| formula | symmetry | system | method | result |
|---|---|---|---|---|
| NaBiS2 | R-3m | +0.8% biaxial strain in the (0001) plane | GGA-PBEsol | cell length a 4.045 Å; unit cell dimension c 20.02 Å; mass per unit volume 5.198 g/cc; mean nearest-neighbour (NN) spacing 2.849 Å; smallest first-neighbour distance of sulfur 2.826 Å; longest S–X distance (X = first-shell neighbor) 2.916 Å |
| ScInN2 | P4/mmm | at 3 GPa | GGA-PBE | cell length a 3.236 Å; unit cell dimension c 4.627 Å; mass per unit volume 6.435 g/cc; mean nearest-neighbour (NN) spacing 2.288 Å |